First-principles data

Q: What does DFT (PBEsol) give for Au2C (space group P63/mmc)?
A: The volume is 14.1 Å³/atom.

Task: estimate the HSE06 hybrid DFT result for Ag$_3$Sc$_2$InSe$_6$ (space group C2/m).
Answer: mean interatomic distance between scandium and its 6 nearest neighbouring atoms 2.718 angstrom and mean interatomic distance between indium and its 6 nearest neighbouring atoms 2.749 angstrom

Task: estimate the PET-OMat-S (machine-learned potential) result for Zn₃SSeTe (space group Imm2).
Answer: shear modulus (VRH average) 25.98 GPa, aggregate Young's modulus Y (VRH) 67.19 GPa, Poisson's ratio (Voigt–Reuss–Hill average) 0.293, polycrystalline longitudinal sound velocity 4.235 km/s, shear sound speed (polycrystalline) 2.291 km/s and Debye temperature from elastic constants 262.8 K

Task: estimate the PET-OMAD-S (machine-learned potential) result for InGa2Sb3 (space group Cmc21).
Answer: incompressibility 45 GPa